Calculations on ZrGa2-type TiAl2 (+1.5% isotropic strain within the (001) plane) with GGA-PBEsol yield a density of electronic states g(E) within roughly 0.2 eV on either side of the Fermi level of 0.462 states/eV per atom, a strain energy of 4.595 meV atom⁻¹ and a mean in-plane stress (negative in compression) of 3.180 GPa.

With WC, we obtain for rocksalt GeC a density of electronic states g(E) within roughly 0.2 eV on either side of the Fermi level of 0.429 states/eV per atom and a mean carrier speed at the Fermi energy of 7.005 10⁵ m/s.

Calculations on MoReTe4 (P-6m2) with rVV10 (remark: doubtful) yield a density of electronic states g(E) within roughly 0.2 eV on either side of the Fermi level of 0.589 states/eV per atom and a highest spin magnetic moment among all atomic sites of 0.429 μ_B.

With r²SCAN, we obtain for La2Hg (P63/mmc) a density of electronic states g(E) within roughly 0.2 eV on either side of the Fermi level of 1.186 states/eV per atom.

Calculations on ordered Si0.5Sn0.5 (R3m) (-0.75% strain applied along the [11-20] axis) with GGA-PBE yield a density of electronic states g(E) within roughly 0.2 eV on either side of the Fermi level of 0.111 states/eV per atom, a strain energy of 0.295 meV atom⁻¹ and a uniaxial stress (tension positive) of -0.491 GPa.

Calculations on Ti2CN (P4/mmm) (-0.8% strain applied along the [100] axis) with GGA-PBEsol yield a density of electronic states g(E) within roughly 0.2 eV on either side of the Fermi level of 0.306 states/eV per atom, a mean carrier speed at the Fermi energy of 6.123 10⁵ m/s, a strain energy of 0.986 meV atom⁻¹ and a uniaxial stress (tension positive) of -4.064 GPa.

Calculations on SmPd2Ga2 (I4/mmm) (+2% isotropic strain within the (110) plane) with LDA (VWN) yield a density of electronic states g(E) within roughly 0.2 eV on either side of the Fermi level of 2.373 states/eV per atom, a degree of spin polarisation around E_F of 78.57 % and a highest spin magnetic moment among all atomic sites of 5.606 μ_B.

Calculations on Ti2MnOs (Fm-3m) with GGA-PBE yield a density of electronic states g(E) within roughly 0.2 eV on either side of the Fermi level of 0.652 states/eV per atom, a mean carrier speed at the Fermi energy of 4.279 10⁵ m/s, a degree of spin polarisation around E_F of -33.93 % and a highest spin magnetic moment among all atomic sites of 0.737 μ_B.